* ordered AlP<sub>0.25</sub>As<sub>0.75</sub> [Amm2, #38]: DFT-PBEsol formation energy -0.5 eV per atom